Computed values

AlGaI₆Sn [R3], +0.5% uniaxial strain parallel to [1-100] by HSE06+D3(BJ) => calculated band gap 2.76 eV
Al₅AsP₂Sb₂ [R3m] by r2SCANh => calculated band gap 1.23 eV
AgPtZr₄ [P4/mmm] by SOGGA => calculated band gap 0.00 eV
S₄ScZn₃ [Cmmm], keeping the Mg₃ScS₄ lattice by HSE06 => calculated band gap 0.00 eV
AsIn₄N₂P [Pm], shear strain of +2.25% between the [010] and [001] directions by MS-PBEl => calculated band gap 0.00 eV
Ge₂O₈SiSn [Immm] by TM => calculated band gap 2.11 eV
AlCr₂Mn₃ [P4/mmm] by optB88-vdW => calculated band gap 0.00 eV
CoSi [Pnma] by SG4 => calculated band gap 0.00 eV
AlMnSn [Pnma], (001) plane strained biaxially by +1.6%, remaining dimensions unchanged by PBEsol+DMFT => calculated band gap 0.00 eV
AlGa₂Sb₃ [P3m1] by HSE06 => calculated band gap 0.96 eV
Ge₂Pb [I4₁/amd] by HSE06 => calculated band gap 0.00 eV
ordered Hf₀.₅Zr₀.₅N [P-3m1] by AM05 => calculated band gap 0.00 eV
SrMg2PtSn [Fmm2] by N12 => calculated band gap 0.00 eV
AuKSi₂ [P4/mmm] by GW (G₀W₀@HSE06) => calculated band gap 1.53 eV
ordered Sn₀.₃₇₅Ge₀.₂₅Si₀.₃₇₅ [P3m1], at 0.5 GPa by HSE06 => calculated band gap 0.00 eV
Al₃In₃NP₅ [P3m1], +0.5% uniaxial strain parallel to [1-100] by r2SCANh => calculated band gap 0.32 eV
As₂Mg₂Sr [P-3m1], +1.5% uniaxial strain parallel to [0001] by B3LYP => calculated band gap 2.57 eV
HfTiSe4 [P2/m], at 4 GPa by LDA => calculated band gap 0.00 eV
Ga3AlN4 [Amm2], -1.5% uniaxial strain along [001] by HSE06 => calculated band gap 3.55 eV; vs experiment: Al0.25Ga0.75N (alloy, amorphous): optical gap = 4.1 eV (film, from transmission cutoff near 300 nm, UV-visible transmission)
GaH₂Na [Cmcm] by HSE06 => calculated band gap 1.94 eV
C₃NbTaV [C2] by PBEsol => calculated band gap 0.00 eV
TiV3C2 [P3m1] by PBEsol+SOC => calculated band gap 0.00 eV
Al₃Sc₃Si₂Zn [P-62m] by HSE06 => calculated band gap 0.00 eV
K2NiF4-type Ca₂O₄Si, under biaxial strain of +1% in the (100) plane by PBEsol => calculated band gap 4.25 eV